Computed values

formula, space group, method, EPC constant λ
Hf1 Mo1 Ti1, Imma, linear response in PBEsol, 0.72
Ag1 Na1 Pb5, P4/mmm, linear response in PBEsol, 0.57
LiCd, Pm-3m, linear response in PBEsol, 0.46
H6 Rh1 Th1, F-43m, linear response in PBEsol, 0.33
Ba1 Cd1, Pm-3m, linear response in PBEsol, 0.43
Hg1 In1 Nb3 Ti3, P4mm, linear response in PBEsol, 0.43
Cd2 Pd2 Sr1, I4/mmm, linear response in PBEsol, 0.19
S1 Sc1 Si1, P4/nmm, linear response in PBEsol, 0.38
LaTh2Sb3, P-3m1, linear response in PBEsol, 0.25
B2 YRh, Pm-3m, linear response in PBEsol, 0.12
Pd1 Sb1 Ti6, Pm-3, linear response in PBEsol, 0.52
Co1 Li1 Nb1 Se4, R3m, linear response in PBEsol, 0.94
Lu1 Pt1 Sn1, P-62m, linear response in PBEsol, 0.28
half-Heusler MgAgSb, -, linear response in PBEsol, 0.20
La2Mg3Al, P63/mmc, linear response in PBEsol, 1.03
Ca3 Li4 Si4, Immm, linear response in PBEsol, 0.80
Al1 Si1 Sr1, P-6m2, linear response in PBEsol, 0.75
LiSn2Se3, Immm, linear response in r2SCAN, 1.32
Au1 Bi1, P63/mmc, linear response in PBEsol, 0.63
Lu1 Tl3, Pm-3m, linear response in PBEsol, 0.63
Al1 H1 Zr3, Pm-3m, linear response in PBEsol, 0.55
SrPtSi3, I4mm, linear response in PBEsol, 0.44
In1 Ni3 S2 Sn1, R-3m, linear response in PBEsol, 0.31
Mg1 Ru2 Si1, Fm-3m, linear response in PBEsol, 0.41